Calculated properties

Task: estimate the r²SCAN result for tetragonal La2NiSnO6 (P4/mmm) (pressurized to 4.5 GPa).
Answer: relative change in volume ΔV/V0 -2.388 %

Task: estimate the rVV10 result for monoclinic TiZrVTe6 (Cm).
Answer: enthalpy of formation -0.56 eV atom⁻¹

Q: What does HSE06 give for hexagonal K2Cd (P6/mmm)?
A: The θD from elastic constants is 71.62 K.

Q: What does PET-OMAD-S (machine-learned potential) give for monoclinic In4ZnS3 (P2/c) (remark: without LO-TO splitting)?
A: The highest optical phonon frequency at Γ is 204 cm-1.

Task: estimate the PET-OMat-S (machine-learned potential) result for AlIn5N5As (P-6m2) (remark: doubtful: it includes the strain energy of another functional's geometry).
Answer: enthalpy of formation 0.50 eV atom⁻¹

Q: What does r²SCAN give for orthorhombic La2PtAu (Pmc2_1)?
A: The near-Fermi-level density of states (DOS, window half-width ≈ 0.2 eV) is 0.787 states/eV per atom.

Q: What does LDA give for cubic V4N (Pm-3m)?
A: The V/N is 11.4 Å^3/atom.

Task: estimate the r²SCAN result for orthorhombic Li2InNiF8 (Cmmm) (remark: doubtful).
Answer: directionally averaged hole effective mass (harmonic mean) 4.328 m_e